We ran r²SCAN molecular dynamics on one impact of a neutral 8 eV He atom on bare W(100) (incident along the normal, on a line that passes 1.41 Å from W at the top and 1.74 Å from W at the top, slab at 0 K) (remark: not checked against measurements; one trajectory, not a mean) and found that its polar exit angle θ_f of scattered He, measured from the normal is 29 degrees and its angle between the incident and final velocities of the scattered He is 151 degrees.